Relaxed structures from a DFT study of interstitial H in amorphous Al-Sn-Zn oxide (Al:Sn:Zn = 1:2:4)

They can include metastable forms and reference structures, such as a clean host or a free molecule. Learned potentials proposed many of the starting structures, and made any amorphous part.

A periodic cell (Al10HO95Sn20Zn40, charge +1), relaxed in r2SCAN:
166
Lattice="12.6336 0 0 0 12.6336 0 0 0 12.6336" pbc="T T T"
O 2.618 11.097 0.259
Al 7.25 10.699 0.442
O 4.722 6.574 0.495
Zn 8.15 0.887 0.564
O 2.039 1.449 0.65
O 10.366 6.8 0.606
O 4.833 0.189 0.73
O 4.736 3.66 0.685
O 0.951 7.702 0.686
Zn 1.805 9.312 0.731
O 5.697 9.916 0.705
O 11.958 2.646 0.89
O 1.186 4.55 1.013
O 7.726 5.323 0.965
Sn 6.723 3.506 1.209
Sn 9.922 8.686 1.226
Sn 1.315 12.257 1.358
Zn 4.129 1.843 1.496
Zn 10.258 3.262 1.524
Zn 4.93 8.163 1.499
Sn 4.263 11.028 1.586
O 8.437 2.562 1.693
Zn 4.258 5.232 1.823
Zn 1.331 6.24 1.772
O 7.84 11.853 1.771
Sn 1.045 2.761 1.949
O 10.401 10.488 2.045
O 3.346 9.247 2.129
O 0.668 10.481 2.075
O 8.418 8.18 2.398
Zn 7.369 6.498 2.626
O 0.435 0.833 2.693
O 5.945 2.045 2.653
O 2.936 2.689 2.701
O 10.114 0.73 2.814
O 6.066 4.688 2.841
O 2.937 11.979 2.832
O 11.306 8.31 2.891
Zn 6.451 0.209 3.054
O 5.831 7.625 3.135
Al 11.918 10.041 3.086
O 5.572 11.08 3.23
Sn 9.212 11.589 3.291
O 10.383 3.63 3.514
Al 11.649 0.503 3.635
O 3.457 5.433 3.591
O 1.23 6.758 3.582
Zn 8.918 2.127 3.694
O 0.701 3.636 3.732
Zn 2.192 9.897 3.661
Zn 6.519 9.348 3.824
Al 5.969 3.297 3.961
Zn 9.255 8.296 4.175
O 11.305 11.456 4.171
O 8.032 0.322 4.402
Zn 9.568 5.171 4.355
O 8.367 10.122 4.414
Zn 4.193 11.962 4.44
Sn 2.756 3.533 4.462
Zn 5.141 6.308 4.473
O 0.414 9.487 4.482
O 7.619 3.331 4.606
O 8.355 6.561 4.585
Sn 12.312 7.474 4.563
Al 11.842 3.531 4.671
O 11.747 1.642 4.929
Al 2.371 6.395 4.94
O 4.66 3.198 5.079
O 11.415 5.428 5.149
O 5.417 0.569 5.204
O 3.466 10.376 5.23
O 10.729 8.258 5.445
O 3.753 7.362 5.473
O 2.246 1.925 5.654
O 6.232 8.6 5.721
O 2.329 4.87 5.819
Al 7.032 0.423 5.899
O 6.231 5.473 5.91
O 1.056 7.146 6.042
Zn 12.084 10.714 5.96
Zn 4.148 1.612 6.29
O 12.473 3.429 6.411
Sn 4.364 8.982 6.435
O 0.796 12.046 6.365
Sn 0.414 1.372 6.513
O 9.768 3.477 6.494
Sn 7.631 3.95 6.54
Zn 8.206 10.326 6.46
Sn 7.349 7.03 6.603
O 7.592 1.831 6.837
Zn 2.392 11.148 6.852
O 10.252 10.635 6.979
O 7.058 11.712 6.995
O 8.565 8.536 7.133
Sn 11.167 4.847 7.212
Zn 1.712 4.03 7.378
O 8.553 5.562 7.367
Al 1.274 8.151 7.427
Sn 10.55 8.604 7.412
Zn 9.747 1.82 7.545
O 2.623 9.271 7.456
O 12.533 9.269 7.495
O 3.722 12.359 7.588
O 11.408 0.842 7.801
O 11.087 6.708 7.865
O 4.479 2.248 8.123
O 5.232 9.634 8.144
O 1.425 1.976 8.248
O 6.559 3.896 8.313
Zn 5.571 11.566 8.38
O 0.184 4.749 8.538
O 6.451 7.051 8.464
Zn 6.734 1.975 8.645
Zn 4.633 4.225 8.574
Zn 10.633 11.582 8.587
O 2.882 4.794 8.729
H 9.362 4.741 8.849
O 1.377 7.452 9.023
Sn 3.261 0.989 9.097
O 10.232 4.395 9.147
O 8.796 1.755 9.279
Al 5.999 8.539 9.328
O 10.733 8.779 9.447
Zn 0.189 3.066 9.466
Zn 7.051 5.473 9.487
Zn 0.128 9.511 9.513
O 6.46 0.369 9.605
Zn 12.584 0.567 9.556
O 12.19 11.361 9.731
Zn 10.874 6.642 9.787
Sn 1.486 5.632 9.945
O 7.337 9.432 9.957
Zn 2.823 8.325 10.222
O 9.631 11.213 10.328
O 4.167 12.003 10.284
Zn 8.352 0.013 10.357
O 1.747 0.543 10.394
O 11.545 2.09 10.478
O 5.304 5.183 10.539
O 4.754 8.024 10.486
Sn 9.627 2.936 10.666
O 9.102 7.086 10.698
Sn 9.129 9.222 10.682
O 8.148 4.43 10.824
O 1.59 9.656 10.765
O 4.08 1.993 10.87
Zn 2.421 11.356 10.942
O 1.249 3.769 10.955
O 12.304 6.055 10.98
O 2.721 6.495 11.205
Sn 5.476 0.464 11.431
Zn 5.173 3.522 11.398
Al 4.459 6.508 11.39
Zn 2.178 2.196 11.543
Zn 11.492 10.992 11.554
O 9.508 1.293 11.911
O 7.164 12.06 11.949
O 10.98 9.181 12.089
O 6.608 2.171 12.161
O 10.359 4.168 12.234
Zn 12.43 4.374 12.248
Sn 9.041 5.72 12.165
Zn 12.09 7.508 12.247
Zn 11.431 1.19 12.347
O 8.457 9.516 12.606
O 12.434 12.259 12.616

A periodic cell (Al10HO95Sn20Zn40, charge +1), relaxed in HSE06:
166
Lattice="12.6336 0 0 0 12.6336 0 0 0 12.6336" pbc="T T T"
O 2.607 11.091 0.282
Al 7.255 10.705 0.45
O 4.727 6.587 0.476
Zn 8.168 0.897 0.565
O 10.363 6.799 0.585
O 0.969 7.69 0.643
O 4.822 0.192 0.736
O 2.021 1.449 0.659
O 4.763 3.665 0.704
O 5.698 9.941 0.718
Zn 1.804 9.299 0.817
O 11.951 2.641 0.904
O 7.736 5.298 0.939
O 1.169 4.536 1.025
Sn 6.739 3.499 1.226
Sn 9.924 8.67 1.226
Sn 1.298 12.258 1.345
Zn 4.135 1.857 1.51
Zn 10.261 3.275 1.536
Zn 4.948 8.178 1.483
Sn 4.257 11.04 1.593
O 8.443 2.562 1.709
Zn 4.294 5.251 1.817
Zn 1.299 6.239 1.761
O 7.851 11.854 1.777
Sn 1.035 2.751 1.952
O 3.363 9.261 2.144
O 0.655 10.493 2.075
O 10.383 10.462 2.061
O 8.466 8.119 2.414
Zn 7.376 6.483 2.625
O 0.428 0.822 2.687
O 5.948 2.05 2.661
O 2.914 2.672 2.715
O 10.105 0.716 2.828
O 6.1 4.687 2.841
O 2.926 11.961 2.845
O 11.336 8.302 2.876
Zn 6.471 0.211 3.051
O 5.847 7.627 3.122
Al 11.912 10.037 3.083
O 5.569 11.095 3.227
Sn 9.214 11.582 3.293
O 10.382 3.628 3.529
Al 11.645 0.497 3.629
O 3.464 5.437 3.577
O 1.226 6.763 3.571
Zn 8.916 2.132 3.708
O 0.699 3.628 3.726
Zn 2.203 9.959 3.678
Zn 6.503 9.353 3.844
Al 5.96 3.302 3.965
Zn 9.251 8.281 4.202
O 11.294 11.453 4.163
O 8.027 0.316 4.404
Zn 9.583 5.149 4.443
O 8.363 10.121 4.402
Sn 2.745 3.545 4.452
Zn 5.132 6.334 4.477
O 0.418 9.499 4.472
Zn 4.218 11.961 4.451
O 7.594 3.32 4.634
Sn 12.325 7.493 4.552
Al 11.847 3.529 4.666
O 8.37 6.552 4.665
O 11.755 1.639 4.917
Al 2.371 6.408 4.917
O 4.639 3.204 5.063
O 5.41 0.587 5.24
O 11.448 5.435 5.154
O 3.485 10.385 5.254
O 10.755 8.274 5.441
O 3.741 7.377 5.469
O 2.219 1.993 5.714
O 6.207 8.587 5.726
O 2.316 4.888 5.789
Al 7.035 0.434 5.903
O 6.23 5.477 5.902
Zn 12.077 10.707 5.949
O 1.056 7.16 6.021
Zn 4.13 1.64 6.307
O 12.458 3.413 6.411
Sn 4.356 8.979 6.447
O 0.79 12.045 6.355
Sn 0.383 1.357 6.513
O 9.744 3.575 6.457
Sn 7.587 3.966 6.55
Zn 8.223 10.334 6.457
Sn 7.331 7.031 6.617
O 7.632 1.835 6.835
Zn 2.389 11.15 6.862
O 10.255 10.619 6.984
O 7.07 11.722 6.992
O 8.57 8.523 7.099
Sn 11.205 4.849 7.203
Zn 1.704 4.031 7.339
Al 1.278 8.139 7.418
Sn 10.546 8.602 7.408
O 2.618 9.263 7.448
Zn 9.719 1.86 7.494
O 8.426 5.543 7.506
O 12.531 9.247 7.492
O 3.713 12.337 7.629
O 11.344 0.838 7.741
O 11.024 6.694 7.845
O 4.408 2.237 8.145
O 5.225 9.639 8.144
O 1.325 1.857 8.29
O 6.511 3.847 8.296
O 6.398 7.071 8.439
Zn 5.583 11.569 8.377
O 0.191 4.757 8.513
Zn 4.609 4.198 8.62
Zn 10.618 11.627 8.57
Zn 6.801 1.962 8.664
O 2.845 4.738 8.728
H 9.39 4.718 8.806
O 1.407 7.409 8.988
Sn 3.278 0.952 9.134
O 10.252 4.357 9.104
O 8.816 1.761 9.275
Al 5.992 8.544 9.328
Zn 7.084 5.461 9.407
O 10.716 8.778 9.435
Zn 0.015 0.579 9.514
Zn 0.186 3.086 9.458
Zn 0.135 9.576 9.467
O 6.468 0.377 9.628
O 12.168 11.402 9.718
Zn 10.871 6.657 9.774
Sn 1.49 5.622 9.934
O 7.35 9.403 9.954
Zn 2.819 8.304 10.196
O 9.622 11.2 10.33
O 4.199 12.009 10.316
Zn 8.369 0.026 10.386
O 1.791 0.536 10.436
O 11.551 2.087 10.462
O 5.319 5.176 10.522
O 4.757 8.031 10.489
Sn 9.65 2.939 10.649
O 9.113 7.087 10.713
Sn 9.13 9.214 10.692
O 1.611 9.672 10.681
O 8.186 4.428 10.792
O 4.106 1.994 10.893
O 1.246 3.771 10.951
O 12.312 6.061 10.955
Zn 2.459 11.337 10.966
O 2.742 6.473 11.171
Zn 5.198 3.53 11.42
Al 4.475 6.506 11.371
Sn 5.489 0.475 11.45
Zn 11.459 11.012 11.536
Zn 2.196 2.202 11.55
O 9.51 1.306 11.895
O 7.166 12.069 11.966
Sn 9.048 5.707 12.149
O 10.963 9.185 12.088
O 6.618 2.172 12.192
O 10.366 4.165 12.223
Zn 12.435 4.377 12.243
Zn 12.087 7.517 12.229
Zn 11.446 1.208 12.327
O 8.452 9.509 12.619
O 12.415 12.256 12.622

A periodic cell (Al10HO95Sn20Zn40, charge +1), relaxed in r2SCAN:
166
Lattice="12.6336 0 0 0 12.6336 0 0 0 12.6336" pbc="T T T"
O 2.595 11.153 0.221
O 4.727 6.57 0.452
Zn 1.779 9.308 0.527
Al 7.212 10.738 0.459
Zn 8.098 0.937 0.588
O 1.981 1.475 0.604
O 5.666 9.921 0.646
O 4.796 0.191 0.714
O 4.685 3.68 0.669
O 10.338 6.82 0.687
O 0.941 7.685 0.764
O 7.7 5.346 0.942
O 11.875 2.679 1.005
O 1.195 4.534 0.988
Sn 6.689 3.527 1.194
Sn 9.87 8.739 1.231
Sn 1.281 12.245 1.34
Zn 4.073 1.859 1.446
Zn 4.898 8.166 1.454
Sn 4.221 11.013 1.537
O 8.389 2.594 1.731
Zn 10.199 3.241 1.684
Zn 4.223 5.261 1.808
Zn 1.348 6.201 1.819
O 7.801 11.892 1.777
Sn 1.021 2.751 1.947
O 3.298 9.226 2.02
O 0.616 10.453 2.015
O 10.357 10.546 2.051
O 8.324 8.285 2.371
O 5.864 2.049 2.593
Zn 7.338 6.557 2.562
O 0.41 0.82 2.666
O 2.894 2.64 2.718
O 5.987 4.715 2.805
O 2.873 11.935 2.786
O 10.081 0.784 2.931
O 11.205 8.352 2.933
Zn 6.345 0.209 3.045
O 5.765 7.606 3.103
Al 11.884 10.069 3.074
O 5.521 11.033 3.178
Sn 9.158 11.636 3.311
Zn 2.131 9.809 3.543
O 3.41 5.419 3.603
O 1.236 6.801 3.606
Al 11.659 0.504 3.665
O 0.695 3.703 3.706
O 10.319 3.679 3.685
Zn 6.516 9.33 3.769
Zn 8.885 2.102 3.901
Al 5.882 3.292 3.884
Zn 9.296 8.387 4.136
O 11.297 11.463 4.188
O 7.899 0.305 4.406
O 8.355 10.15 4.426
Zn 4.062 11.877 4.376
O 7.516 3.357 4.505
Sn 2.719 3.534 4.459
Zn 5.125 6.28 4.458
O 8.3 6.712 4.517
O 0.39 9.493 4.452
Zn 9.526 5.266 4.578
Sn 12.295 7.491 4.579
Al 11.867 3.651 4.656
O 11.897 1.655 4.913
Al 2.329 6.381 4.99
O 5.247 0.503 5.067
O 4.629 3.248 5.066
O 11.471 5.55 5.152
O 3.41 10.273 5.187
O 10.725 8.274 5.489
O 3.762 7.256 5.557
O 2.236 1.958 5.678
O 6.218 8.546 5.661
O 2.153 4.829 5.818
Al 6.827 0.37 5.852
H 10.148 2.721 5.941
O 6.273 5.448 5.94
Zn 12.107 10.733 5.954
O 1.06 7.209 6.068
O 9.291 2.373 6.229
Zn 4.216 1.666 6.293
O 0.845 12.046 6.336
O 11.948 3.402 6.443
Sn 7.424 7.016 6.448
Sn 4.364 8.941 6.404
Sn 0.447 1.367 6.542
Sn 7.482 3.763 6.461
Zn 8.188 10.358 6.465
O 9.004 5.135 6.642
O 6.825 1.866 6.758
Zn 2.441 11.161 6.828
O 10.217 10.679 7.017
O 6.955 11.682 6.962
O 8.559 8.53 7.091
Sn 11.11 4.978 7.318
Al 1.273 8.225 7.436
Sn 10.536 8.676 7.433
Zn 1.891 4.008 7.49
O 2.659 9.295 7.501
O 12.517 9.318 7.497
O 3.736 12.419 7.573
O 11.578 0.737 7.917
Zn 10.031 1.859 7.936
O 10.831 6.761 8.023
O 4.355 2.403 8.132
O 5.279 9.567 8.092
O 1.382 2.156 8.226
O 6.67 3.957 8.34
O 0.281 4.903 8.413
O 6.705 6.981 8.411
Zn 5.537 11.538 8.407
Zn 4.703 4.324 8.627
Zn 10.717 11.532 8.648
Zn 6.728 1.993 8.692
O 2.973 5.019 8.724
O 10.514 3.709 8.851
Sn 3.257 1.046 9.079
O 1.288 7.584 9.072
Al 6.106 8.476 9.235
O 8.713 1.691 9.345
Zn 12.557 3.188 9.376
Zn 7.146 5.46 9.548
O 10.722 8.87 9.478
O 6.401 0.377 9.609
Zn 0.189 9.442 9.611
Zn 12.57 0.545 9.691
O 12.263 11.287 9.813
Sn 1.468 5.698 9.923
Zn 10.883 6.862 9.924
O 7.365 9.467 9.88
Zn 2.911 8.349 10.166
O 4.148 11.999 10.246
O 1.754 0.563 10.344
Zn 8.328 0.02 10.408
O 4.835 7.948 10.368
O 9.656 11.258 10.377
O 5.351 5.161 10.533
O 11.59 2.01 10.611
Sn 9.671 2.939 10.648
Sn 9.109 9.284 10.706
O 8.272 4.471 10.782
O 9.087 7.153 10.78
O 4.027 1.993 10.879
O 1.161 3.814 10.857
O 1.677 9.608 10.902
Zn 2.413 11.377 10.911
O 12.286 6.109 10.987
O 2.735 6.541 11.175
Al 4.477 6.494 11.349
Sn 5.434 0.466 11.423
Zn 5.12 3.508 11.398
Zn 2.073 2.244 11.492
Zn 11.463 10.994 11.604
O 9.464 1.34 11.954
O 7.13 12.082 11.951
O 10.969 9.174 12.129
O 6.57 2.197 12.151
O 10.407 4.191 12.209
Zn 12.421 4.374 12.243
Sn 9.08 5.722 12.196
Zn 12.063 7.467 12.379
Zn 11.359 1.212 12.46
O 8.433 9.582 12.601
O 12.389 12.285 12.63

A periodic cell (Al10HO95Sn20Zn40, charge +1), relaxed in HSE06:
166
Lattice="12.6336 0 0 0 12.6336 0 0 0 12.6336" pbc="T T T"
O 12.353 12.296 0.01
O 2.577 11.184 0.229
O 4.723 6.587 0.437
Zn 1.785 9.316 0.527
Al 7.216 10.751 0.469
Zn 8.087 0.953 0.552
O 1.919 1.489 0.59
O 5.662 9.956 0.646
O 4.772 0.207 0.704
O 4.714 3.694 0.686
O 10.326 6.82 0.681
O 0.931 7.7 0.766
O 7.712 5.334 0.923
O 11.816 2.693 1.033
O 1.154 4.533 0.989
Sn 6.705 3.532 1.199
Sn 9.86 8.732 1.228
Sn 1.254 12.259 1.329
Zn 4.904 8.191 1.431
Zn 4.085 1.881 1.466
Sn 4.212 11.039 1.528
O 8.363 2.571 1.686
Zn 4.264 5.28 1.808
Zn 1.306 6.208 1.813
O 7.821 11.899 1.786
Sn 0.984 2.757 1.936
Zn 10.188 3.005 1.91
O 3.304 9.255 1.998
O 0.607 10.473 2.015
O 10.348 10.536 2.055
O 8.334 8.281 2.372
O 5.861 2.05 2.598
Zn 7.348 6.559 2.55
O 0.394 0.825 2.659
O 2.857 2.645 2.698
O 6.023 4.711 2.808
O 2.86 11.929 2.786
O 11.201 8.351 2.935
O 10.083 0.816 3.004
Zn 6.377 0.22 3.054
O 5.768 7.609 3.079
Al 11.88 10.063 3.067
O 5.521 11.055 3.158
Sn 9.171 11.638 3.305
Zn 2.13 9.864 3.525
O 3.411 5.418 3.592
O 1.215 6.781 3.609
Al 11.679 0.497 3.694
O 0.683 3.695 3.7
O 10.316 3.653 3.779
Zn 6.517 9.334 3.76
Al 5.895 3.29 3.883
Zn 9.307 8.39 4.138
Zn 8.942 2.038 4.199
O 11.287 11.458 4.181
O 7.903 0.272 4.443
Sn 2.716 3.533 4.436
Zn 5.113 6.302 4.449
O 0.391 9.493 4.436
O 8.366 10.159 4.412
Zn 4.08 11.873 4.365
O 7.513 3.344 4.536
O 8.307 6.722 4.536
Zn 9.526 5.267 4.619
Sn 12.3 7.5 4.58
Al 11.882 3.676 4.683
O 11.939 1.639 4.941
O 4.621 3.251 5.04
Al 2.323 6.375 4.978
O 5.245 0.503 5.093
O 11.473 5.567 5.163
O 3.432 10.275 5.193
O 10.746 8.288 5.492
O 3.748 7.256 5.553
O 6.196 8.534 5.647
O 2.238 1.962 5.661
O 2.14 4.819 5.79
Al 6.813 0.363 5.875
O 6.275 5.467 5.934
H 10.227 2.756 6.03
Zn 12.111 10.716 5.951
O 1.062 7.212 6.056
O 9.357 2.372 6.219
Zn 4.193 1.68 6.283
O 0.861 12.029 6.323
O 11.915 3.409 6.45
Sn 7.413 7.035 6.437
Sn 4.356 8.931 6.398
Sn 0.474 1.337 6.544
Sn 7.44 3.795 6.471
Zn 8.219 10.376 6.452
O 8.989 5.11 6.652
O 6.873 1.871 6.758
Zn 2.458 11.153 6.828
O 10.227 10.662 7.022
O 6.965 11.679 6.977
O 8.564 8.529 7.059
Sn 11.094 4.98 7.324
Al 1.275 8.22 7.424
Sn 10.531 8.665 7.433
Zn 1.856 4.02 7.472
O 2.66 9.285 7.487
O 12.513 9.3 7.501
O 3.741 12.402 7.599
O 11.593 0.699 7.896
Zn 10.059 1.83 7.94
O 10.795 6.754 8.018
O 4.335 2.394 8.125
O 5.276 9.544 8.081
O 1.36 2.159 8.2
O 6.645 3.953 8.335
O 0.257 4.921 8.408
O 6.721 6.977 8.396
Zn 5.551 11.521 8.415
Zn 4.668 4.31 8.64
Zn 6.772 1.984 8.69
O 2.943 5.023 8.703
Zn 10.718 11.493 8.667
O 10.503 3.699 8.827
Sn 3.297 1.027 9.095
O 1.303 7.585 9.055
Al 6.112 8.461 9.223
O 8.727 1.688 9.332
Zn 12.558 3.193 9.361
Zn 7.13 5.448 9.549
O 10.695 8.871 9.468
O 6.4 0.386 9.626
Zn 0.213 9.441 9.604
Zn 12.586 0.526 9.659
O 12.261 11.271 9.833
Sn 1.462 5.706 9.907
Zn 10.872 6.863 9.92
O 7.371 9.44 9.875
Zn 2.919 8.336 10.151
O 1.771 0.565 10.309
O 4.163 12.013 10.266
Zn 8.343 0.035 10.429
O 4.847 7.936 10.356
O 9.639 11.239 10.385
O 5.326 5.149 10.521
O 11.591 1.99 10.564
Sn 9.677 2.951 10.616
Sn 9.101 9.267 10.715
O 1.157 3.829 10.839
O 8.249 4.452 10.789
O 9.091 7.143 10.802
O 4.025 1.996 10.876
O 1.707 9.61 10.895
Zn 2.426 11.384 10.919
O 12.319 6.168 10.963
O 2.74 6.534 11.151
Al 4.476 6.492 11.338
Sn 5.44 0.481 11.432
Zn 5.123 3.509 11.417
Zn 2.064 2.245 11.472
Zn 11.43 11.006 11.612
O 9.461 1.356 11.916
O 10.472 4.242 12.02
O 7.127 12.098 11.969
O 10.943 9.176 12.133
O 6.546 2.196 12.152
Zn 12.422 4.412 12.22
Sn 9.1 5.691 12.188
Zn 11.37 1.256 12.421
Zn 12.053 7.482 12.38
O 8.424 9.585 12.605

A periodic cell (Al10HO95Sn20Zn40, charge +1), relaxed in r2SCAN:
166
Lattice="12.6336 0 0 0 12.6336 0 0 0 12.6336" pbc="T T T"
O 12.421 12.243 0.019
O 2.61 11.122 0.267
Al 7.245 10.704 0.429
Zn 8.131 0.915 0.525
O 4.721 6.556 0.526
O 10.317 6.826 0.646
O 4.844 0.181 0.728
O 2.051 1.458 0.663
O 4.692 3.639 0.674
Zn 1.766 9.33 0.661
O 5.687 9.925 0.691
O 0.856 7.743 0.76
O 12.005 2.636 0.871
O 7.646 5.347 0.873
O 1.214 4.562 1.046
Sn 6.69 3.503 1.197
Sn 9.911 8.738 1.198
Sn 1.309 12.263 1.375
Zn 4.104 1.825 1.482
Zn 10.277 3.187 1.48
Zn 4.865 8.182 1.477
Sn 4.253 11.031 1.583
O 8.428 2.588 1.686
Zn 4.204 5.187 1.823
Zn 1.291 6.261 1.796
O 7.841 11.858 1.76
Sn 1.063 2.767 1.975
O 10.421 10.519 2.032
O 3.313 9.255 2.106
O 0.68 10.485 2.135
Zn 7.302 6.634 2.315
O 8.353 8.345 2.362
O 0.44 0.841 2.711
O 5.943 2.039 2.653
O 2.962 2.7 2.724
O 10.123 0.733 2.82
O 6.013 4.671 2.804
O 2.942 12.003 2.826
Zn 6.445 0.205 3.025
O 11.208 8.328 2.962
O 5.835 7.677 3.094
Al 11.899 10.046 3.11
O 5.566 11.081 3.228
Sn 9.21 11.601 3.282
O 10.479 3.513 3.487
O 3.431 5.464 3.598
O 1.182 6.754 3.618
Zn 2.151 9.895 3.647
Al 11.654 0.502 3.654
Zn 8.91 2.12 3.676
O 0.739 3.627 3.771
Zn 6.549 9.381 3.801
Al 5.975 3.303 3.945
O 8.38 6.352 4.078
Zn 9.278 8.321 4.094
Zn 9.711 5.08 4.219
O 11.291 11.458 4.187
O 8.017 0.327 4.393
Zn 5.095 6.39 4.397
O 8.389 10.132 4.436
Zn 4.172 11.978 4.429
Sn 2.782 3.545 4.487
O 0.356 9.463 4.52
O 7.64 3.373 4.572
H 7.616 6.004 4.641
Sn 12.273 7.461 4.62
Al 11.888 3.489 4.716
O 11.79 1.615 4.963
Al 2.344 6.399 4.965
O 4.703 3.261 5.113
O 5.39 0.583 5.186
O 11.414 5.371 5.166
O 3.446 10.382 5.212
O 3.735 7.379 5.479
O 10.6 8.086 5.489
O 2.285 1.946 5.691
O 6.441 5.676 5.675
O 6.226 8.612 5.743
O 2.338 4.875 5.845
Al 7.003 0.434 5.885
Zn 12.091 10.729 5.991
O 1.046 7.149 6.076
Zn 4.187 1.647 6.312
O 0.82 12.052 6.345
Sn 4.344 9.009 6.432
Sn 0.448 1.376 6.549
O 9.748 3.406 6.527
O 12.441 3.405 6.473
Sn 7.718 3.957 6.512
Zn 8.267 10.393 6.47
O 7.508 1.863 6.802
Sn 7.28 7.143 6.816
Zn 2.406 11.175 6.859
O 8.671 5.678 7.024
O 10.274 10.615 6.971
O 7.037 11.721 6.982
O 8.537 8.612 7.246
Sn 11.082 4.82 7.272
Zn 1.751 4.021 7.415
Sn 10.548 8.571 7.448
Al 1.273 8.165 7.453
O 2.614 9.299 7.457
O 12.517 9.254 7.497
Zn 9.815 1.796 7.596
O 3.742 12.381 7.593
O 11.441 0.788 7.811
O 11.09 6.692 7.918
O 4.528 2.272 8.154
O 6.611 4 8.246
O 5.234 9.602 8.164
O 1.438 1.989 8.287
Zn 5.574 11.567 8.396
O 0.286 4.833 8.482
Zn 6.728 2.005 8.611
Zn 4.672 4.248 8.594
O 6.445 7.011 8.614
Zn 10.68 11.545 8.6
O 2.942 4.847 8.741
Sn 3.263 1.008 9.1
O 1.394 7.508 9.07
O 10.487 4.278 9.215
O 8.786 1.749 9.254
Al 5.965 8.556 9.414
Zn 12.631 3.199 9.464
O 10.73 8.818 9.451
O 6.457 0.398 9.601
Zn 12.626 0.566 9.552
Zn 7.099 5.414 9.607
Zn 0.104 9.439 9.579
O 12.247 11.333 9.732
Zn 10.782 6.323 9.788
Sn 1.5 5.639 9.943
O 7.324 9.433 9.997
Zn 2.802 8.321 10.308
O 9.641 11.229 10.32
O 4.182 11.971 10.274
Zn 8.368 0.041 10.35
O 1.769 0.512 10.403
O 11.58 1.996 10.491
Sn 9.685 2.965 10.59
O 5.312 5.166 10.573
O 4.73 8.025 10.557
O 9.105 7.056 10.689
Sn 9.143 9.219 10.66
O 4.049 1.968 10.877
O 1.221 3.766 10.931
O 8.179 4.39 10.855
O 1.561 9.631 10.893
Zn 2.424 11.342 10.945
O 12.315 6.05 11
O 2.709 6.476 11.253
Sn 5.471 0.452 11.421
Zn 5.113 3.495 11.401
Al 4.45 6.483 11.426
Zn 2.109 2.179 11.53
Zn 11.499 11.008 11.537
O 9.505 1.343 11.897
O 7.171 12.068 11.938
O 10.984 9.19 12.083
O 6.581 2.166 12.168
Sn 9.067 5.701 12.171
Zn 12.07 7.511 12.216
Zn 11.427 1.176 12.339
O 10.392 4.17 12.25
Zn 12.463 4.383 12.27
O 8.461 9.537 12.571
